HSE06 hybrid DFT gives N substituting for O near the a-Al₂O₃/a-InGa₃Zn₂O₈ interface (a-Al₂O₃ side, 5.2 Å from interface 1, site with 4 Al nearest neighbors) (remark: one site in one model; not converged with the cell's size; this method missed its lab check) a trap energy ET − EV for the +1/0 transition, with respect to the a-InGa₃Zn₂O₈ valence band of 1.80 eV, a trap depth below the conduction band of amorphous InGa₃Zn₂O₈, +1/0 transition of 1.06 eV, a trap energy ET − EV for the +1/0 transition, with respect to the a-Al₂O₃ valence band of 1.45 eV and a trap depth below the conduction band of amorphous Al₂O₃, +1/0 transition of 3.99 eV.

TASK predicts that Sn_Ga with added H near the a-HfO₂/a-InGa₃Zn₂O₈ interface (1.2 Å deep in a-InGa₃Zn₂O₈, measured from interface 1) (remark: one site in one model; a metastable level in HSE06; the glass itself may hold the carrier; includes a wider rearrangement of the stack; its depth differs with its charge; the same calculation in HSE06 missed its lab check) has a trap energy ET − EV for the +1/0 transition, with respect to the a-InGa₃Zn₂O₈ valence band of 1.96 eV.